We ran rev-vdW-DF2 on SnCdSe2 (space group P4mm, no. 99) (same cell size and shape as CdSnS2) and found that its average nearest-neighbour interatomic distance is 2.776 Å and its mean distance between the selenium site and the 4 closest atoms is 2.815 Å. We ran revPBE on Zn2As2O7 (space group C2/m) (+1% biaxial strain in the (010) plane) and found that its theoretical smallest valence-to-conduction band gap at the same k-point is 2.641 eV.